Formula, Space group, Functional, Remark, Result
ZrN(100) on NbC(100), -, r2SCAN+rVV10, -, separation work 3.62 J/m²; shortest interatomic distance across the interface 2.24 angstrom; contact potential -1.63 eV
tetragonal Mn3 N1 Ta3, I41md, r2SCAN, -, E_f -0.51 eV atom⁻¹
"CaSe(100) on InGaAs2(100) [zincblende (110)], lattice match 2", -, r2SCAN+rVV10, -, separation work 0.344 J/m²; shortest interatomic distance across the interface 2.91 angstrom; interfacial dipole shift -0.705 eV
FeSn(0001) contact to AlGaN2(010) [wurtzite (10-10)], -, r2SCAN+rVV10 with HSE06 band edges, this method failed a lab check: a barrier's change between two metals on one substrate, Ec − EF at the interface 2.13 eV; EF − Ev at the interface 2.25 eV
MgAl2O4(110)/AlAs(110), -, r2SCAN+rVV10 with HSE06 band edges, -, valence-band edge of MgAl2O4 above that of AlAs -3.80 eV; conduction-band edge of MgAl2O4 above that of AlAs 1.49 eV
Fm-3m KBr(100) on Cmce P(010), -, r2SCAN+rVV10 with HSE06 band edges, -, valence-band edge of KBr above that of P -2.12 eV; conduction-band edge of KBr above that of P 3.00 eV
P63mc BeO(10-10) on Pnma SnS(100), -, r2SCAN+rVV10, -, separation work 0.395 J/m²; shortest interatomic distance across the interface 2.71 angstrom; interfacial dipole shift -0.288 eV
YVO4(110) on ZnO(10-10), -, r2SCAN+rVV10, -, separation work 0.866 J/m²; shortest interatomic distance across the interface 1.97 angstrom; interfacial dipole shift 0.350 eV
monolayer α-In2Se3 (tetrahedral In down) on NbSe2, -, r2SCAN+rVV10 with HSE06 band edges, "this method failed a lab check: a barrier's change between two contacts, against spectra", Ec − EF at the interface 1.31 eV; EF − Ev at the interface 0.226 eV
CdIn3GeN5, C2221, DD-r2SCANH with spin-orbit coupling, -, calculated bandgap 0.94 eV
WC(10-11) on AlTi4N3(0001), -, r2SCAN+rVV10, -, separation work 5.04 J/m²; shortest interatomic distance across the interface 2.31 angstrom; contact potential -0.685 eV
Ti2AlC/InAs(110) Schottky junction, -, r2SCAN with HSE06 band edges, this method failed a lab check: a barrier's change between two contacts on one III–V crystal; this method failed a lab check: a barrier's change between two nitrides or other such compounds on Si or Ge, Ec − EF at the interface -0.754 eV; EF − Ev at the interface 1.00 eV
orthorhombic Bi1 Ga1 Ge10 O24, Cmm2, r2SCAN, -, E_f -1.72 eV atom⁻¹
Cm InGa3N4(010) [wurtzite (11-20)] on P63mc ZnO(11-20), -, r2SCAN+rVV10 with HSE06 band edges, -, valence-band edge of InGa3N4 above that of ZnO 0.996 eV; conduction-band edge of InGa3N4 above that of ZnO 0.662 eV
cubic Hf1 O1 Ti3, Pm-3m, PBEsol, -, atomic volume 14.6 Å³/atom
Im-3m Mo(110) on Pnma SrSnO3(001), -, r2SCAN+rVV10 with HSE06 band edges, this method failed a lab check: a barrier's change between two metals on one substrate, Ec − EF at the interface -0.284 eV; EF − Ev at the interface 3.86 eV
"hexagonal CdS(10-10) on ZnAl2S4(111), lattice match 2", -, r2SCAN+rVV10, -, separation work 1.00 J/m²; shortest interatomic distance across the interface 2.17 angstrom; interfacial dipole shift 0.986 eV
CaSe(100)/ZnCr2O4(100), -, r2SCAN+rVV10 with HSE06 band edges, -, valence-band edge of CaSe above that of ZnCr2O4 1.46 eV; conduction-band edge of CaSe above that of ZnCr2O4 0.0525 eV
TiSi2(001) (Cmcm) on PdS(110), -, r2SCAN+rVV10, -, shortest interatomic distance across the interface 2.14 angstrom; interfacial dipole shift -1.37 eV
Y3Ge4(001) on SrF2(111), -, r2SCAN+rVV10, -, shortest interatomic distance across the interface 2.24 angstrom; interfacial dipole shift 0.983 eV
orthorhombic B1 V3, Cmcm, r2SCAN, -, bulk modulus 226 GPa
Y2Si2O7(010)/BaO2(110), -, r2SCAN+rVV10 with HSE06 band edges, -, valence-band edge of Y2Si2O7 above that of BaO2 -1.02 eV; conduction-band edge of Y2Si2O7 above that of BaO2 1.74 eV
monoclinic Ga2O3(100) on AlInN2(010) [wurtzite (10-10)], -, r2SCAN+rVV10, -, separation work 1.59 J/m²; shortest interatomic distance across the interface 1.96 angstrom; interfacial dipole shift 0.310 eV
Pm-3m HoRh(100) on P63mc GaN(11-20), -, r2SCAN+rVV10, this method failed a lab check: work of separation, separation work 2.48 J/m²